Calculated properties

The reaction HfCl4 → HfCl3* + Cl* at a full inhibitor layer of 1,2,4-triazole (bound by triazole + OH* → C2H2N3* + H2O; 4.2 per nm²), less one molecule per cell, on non-crystalline HfO₂ with 6.7 surface OH groups per square nanometer (supercell area of 1.19 nm²) was studied in HSE06-D3(BJ)//r²SCAN+rVV10 (remark: not checked against measurements; an unconfirmed saddle; one patch of a glass that a learned potential made), where its TS energy relative to separated reactants equals -0.54 eV, its activation barrier relative to the adsorbed state equals 1.00 eV and its inhibitor-induced shift in transition-state energy (inhibited minus uninhibited surface, each at its best site) equals 1.83 eV.